At the vdW-DF2 level, a two-dimensional structure of ordered Hf0.25Zr0.75S3 shows an IP of 6.3 eV.

According to HSE06@PBE, a rhombohedral GeTe(11-20) slab (8.4 Å thin film) has an IP of 5.0 eV.

According to GGA-PBEsol, the (0001) surface plane of indium gallium oxide (InGaO3) (R-3) (18.8 Å thin film) has an IP of 6.2 eV.

At the HSE06@PBE level, a two-dimensional structure of magnesium tin oxide (MgSn3O4) (Amm2) (2 ML) (remark: doubtful) shows an IP of 5.4 eV.